{"compound": "InP", "system": "Nb_In, ground-state structure at each charge state q", "method": "DFT-HSE06", "(+1/0) level relative to the valence band maximum [eV]": 0.62, "linear pressure coefficient of ε(+1/0) − E_VBM [meV/GPa]": -5, "pressure coefficient of the depth of the (+1/0) charge transition level below the conduction band edge [meV/GPa]": 94}
{"compound": "tetragonal SnO", "system": "Mo_i", "method": "DFT-HSE06", "remark": "an unsure finite-size correction; a lower state may be missing; less sure for a partly filled d or f shell; a charge may not be stable; this method missed its lab check", "(+2/+1) level relative to the valence band maximum [eV]": 0.06, "(+2/+1) level's depth below the conduction band minimum [eV]": 0.27}